Computed values

When CaSrBa2 (space group F-43m) is calculated with r²SCAN-L, the calculated energy gap is 0.00 eV.
We ran DFT-HSE06 on GaNa5Ge2 (space group P21/m) and found that its calculated energy gap is 0.39 eV.